Computed values

Q: What does r2SCAN meta-GGA give for intermetallic LaNi2Cu in R-3m?
A: The reflectance at 450 nm is 55 %, the reflectance at 550 nm is 55 %, the reflectance at 633 nm is 58 % and the reflectance at 650 nm is 59 %.